Computed values

1. initially bare monoclinic HfO2(-111), then modified (O replaced by 2 Br: 0.8 per nm²), recoil ejection of HfBr2 from the surface, kick along the outward normal to the group HfBr2 as a whole with ligands that it shared with its neighbours, which has 5 Hf-O and 3 Br-Hf bonds to the surface and whose Hf lies 1.98 Å below the highest atom, 1.31 nm² cell at 0 K, one trajectory after a recoil of 18.18 eV, the departing fragment being the kicked atoms with any ligands that hung on them, less any that have broken away: r2SCAN molecular dynamics kinetic energy of the departing fragment along the normal (at 16.56 fs) 16.11 eV, kinetic energy of the departing fragment along the normal (at 34.43 fs) 12.70 eV, kinetic energy of the departing fragment along the normal (at 55.43 fs) 9.72 eV, kinetic energy of the departing fragment along the normal (at 76.43 fs) 7.69 eV, kinetic energy of the departing fragment along the normal (at 103.42 fs) 5.61 eV, kinetic energy of the departing fragment along the normal (at 133.42 fs) 3.46 eV